Simulation summary

With r2SCAN molecular dynamics, we obtain for one impact of a neutral 4 eV Xe atom on bare Pt(111) surface (approach at 45° from perpendicular, extrapolated incoming path passing two first-layer Pt atoms at 1.59 and 1.69 Å, target temperature 0 K) (remark: one trajectory, not a mean) a greatest depth of the Xe (below the host's highest atom, negative above it) of -1.98 Å, a closest approach of the projectile to any Pt atom of 2.36 Å and a greatest recoil energy of any of the slab's Pt atoms of 0.49 eV.